Computed values

DFT-r2SCAN gives v_Ge^{0} (site 4 of 4) in La2FeGe4 (Amm2, No. 38) (35-atom cell, from the pure elements) (remark: doubtful) a formation energy E_f of 1.43 eV.

SevenNet-l3i5 (machine-learned potential) gives v_Cu^{0} (site 1 of 2) in Cu3AsSe4 (Pmn21, No. 31) (32-atom cell, from the pure elements) a formation energy E_f of 0.52 eV.

optB88-vdW predicts that Sn_i^{0} in La3Zn2Sn2 (Immm, No. 71) (35-atom cell, from the pure elements) (remark: doubtful: it includes the strain energy of another functional's geometry) has a formation energy E_f of 0.04 eV.

DFT (LDA) predicts that a neutral Co-on-Al antisite in CoAlSi (F-43m) (24-atom cell, from the pure elements) (remark: doubtful: it includes the strain energy of another functional's geometry) has a formation energy E_f of 0.73 eV.

DFT-r2SCAN predicts that v_Te^{0} in Mg2Cd2S3Te (R3m, No. 160) (32-atom cell, from the pure elements) has a formation energy E_f of 3.31 eV.

DFT-HSE06 gives Cl_Au^{0} in a sheet of AgAuCl4 (36-atom cell, from the pure elements) a formation energy E_f of 3.11 eV.

MACE-MPA-0 (machine-learned potential) predicts that v_P^{0} (site 5 of 5) in In7P5Sb2 (R3m, No. 160) (42-atom cell, from the pure elements) has a formation energy E_f of 1.37 eV.

DFT-HSE06 predicts that a neutral O vacancy (site 1 of 2) in Li2TaO3 (C2/m) (36-atom cell, from the pure elements) (remark: doubtful: it includes the strain energy of another functional's geometry) has a formation energy E_f of 6.25 eV.

SevenNet-l3i5 (machine-learned potential) gives a neutral Ti vacancy (next to 4 Cu and 4 Ru) in Ti3RuCu2 (P4/mmm) (24-atom cell, from the pure elements) a formation energy E_f of 2.40 eV.

MACE-MPA-0 (machine-learned potential) predicts that O_i^{0} in HfRhSn (P-62c, No. 190) (36-atom cell, from the pure elements) has a formation energy E_f of -3.25 eV.

DFT-r2SCAN gives a neutral Li interstitial in Ba2SiS4 (P21/m) (28-atom cell, from the pure elements) a formation energy E_f of 0.85 eV.

PET-OMat-S (machine-learned potential) gives v_P^{0} (site 2 of 6) in In7P6Sb (R3m, No. 160) (42-atom cell, from the pure elements) a formation energy E_f of 2.18 eV.

PET-OMAD-S (machine-learned potential) predicts that a neutral Rh-on-Si antisite in Ti2Rh5Si (Pbam) (32-atom cell, from the pure elements) has a formation energy E_f of 2.81 eV.

PET-OMat-S (machine-learned potential) gives Sc_Ga^{0} in Sc3GaN4 (Cmmm, No. 65) (32-atom cell, from the pure elements) a formation energy E_f of -4.03 eV.

DFT-PBEsol predicts that W_Ru^{0} (next to 8 Ru, 2 Ta and 2 W) in TaWRu6 (P4/mmm, No. 123) (32-atom cell, from the pure elements) has a formation energy E_f of 0.63 eV.

optB88-vdW gives Se_S^{0} (site 3 of 6) in Pt2S3Se (P3m1, No. 156) (36-atom cell, from the pure elements) (remark: doubtful: it includes the strain energy of another functional's geometry) a formation energy E_f of 0.47 eV.